Simulation summary

wurtzite gallium mononitride, Li substitutional on Ga paired with a Mn substitutional on Ga, charge +1, spin 1/2, about Cs symmetry, nucleus: Ga with 4 N at 1.92 to 2.03 Å, 3.2 Å from the atom with the most spin, mean of 2 alike; HSE06 (remark: the ground state is unsure; may not be the lowest state of this charge; may be spin-contaminated; the isotropic part lacks core polarization); ⁶⁹Ga A-tensor eigenvalue of least magnitude 48.7 MHz; ⁶⁹Ga A-tensor eigenvalue of intermediate magnitude 49.1 MHz; largest-magnitude principal value of the ⁶⁹Ga hyperfine tensor 60.2 MHz